Computed values

compound; symmetry; system; theory; V/N [A^3/atom]
Ag₂Rb₂Se₄Zr; #21; under 4 GPa pressure; GGA-PBEsol; 25.8